DFT results

Crystal; Space group; System; Method; Remark; Result
Ni2MnMg3; #227; -; r²SCAN; the magnetic order is undecided; net spin moment 0.6 μB per atom
PtNiY3; #11; -; r²SCAN; -; atomic volume 23 Å^3/atom
Cs2(OH)Cl; P21/m; -; r2SCAN+rVV10; -; ΔHf -1.8 eV per atom
MnCuSm2O6; #14; -; HSE06; -; "calculated density 7.58 g/cm3; formation energy with respect to competing phases -18 meV/atom"
La5Ge4; #62; -; r2SCAN+rVV10; -; bulk modulus B0 58 GPa
InNbO4; P2/c; -; r2SCAN+rVV10; -; "energy separation to the next conduction band at the CBM 0.48 eV; closest approach in energy of the top valence band to the next lower band around the VBM 0.02 eV; hole effective mass in the lightest direction 2.07 mₑ; mh* along the heaviest direction 3.05 mₑ; abs(Ev↑ − Ev↓) 0.00 eV; energy separation to the next band at the valence band maximum 0.25 eV"
Bi4CaO8; #2; -; r²SCAN; -; "modulus of rigidity 28 GPa; Young's modulus 72 GPa"
NaRb8; #139; -; r2SCAN+rVV10; -; bulk modulus B0 3 GPa
GaNiLi3; #160; (0001) slab, spin polarisation off; r²SCAN; -; γ_surf 0.6 J m-2
Bi2TlAu2; #129; (104) slab; r2SCAN+rVV10; perhaps lowered by a distortion; γ_surf 0.5 J m-2
jadeite (AlNaSi2O6); -; (100) slab; r2SCAN+rVV10; -; γ_surf 1.3 J m-2
Zr3ZnO; Cmcm; (130) surface; LDA; -; γ_surf 1.8 J m-2
In2TeS2; I41md; (103) surface; r²SCAN; -; γ_surf 0.5 J m-2
Cu3PdLi3; #107; (001) slab; r²SCAN; -; γ_surf 0.4 J m-2
Cr3Ni12Zn; P4/mmm; -; r²SCAN; -; "rms Fermi velocity 1.93 10⁵ m/s; plasma frequency for light polarized along a 3.31 eV; plasma frequency along the b axis 3.31 eV; ωp,c 1.69 eV"
Li2CdCl4; Imma; (110) surface; r2SCAN+rVV10; -; "depth of the conduction band minimum below the vacuum level in semilocal DFT 3.33 eV; semi-local DFT ionization potential (IP) 7.70 eV"